Simulation summary

At the PBEsol ΔSCF on HSE06 geometries level, a Si atom (bonded to 1 F at 1.58 Å and 3 O at 1.60 to 1.62 Å; bonded to the added F; 2.5 Å into the amorphous SiO2 from the interface) at an O vacancy with added 2 F (charge 0; 0.4 Å into the amorphous SiO2 from the interface) in a stack of model 2 of the SiO$_{2}$/Si(001) interface (remark: atoms' shifts narrowly missed their lab check; one small model of the interface; the frozen core made Si's shifts 12% too large in test molecules; includes this model's interface dipole) shows a Si 2p binding energy shift with respect to the average in the interior of defect-free silicon of 3.89 eV, an initial-state component of the Si 2p binding-energy shift, referenced to the average peak position inside the pristine silicon of 1.56 eV and a Si 2p BE shift due to core-hole screening, relative to the mean line inside the Si in the absence of the defect of 2.33 eV.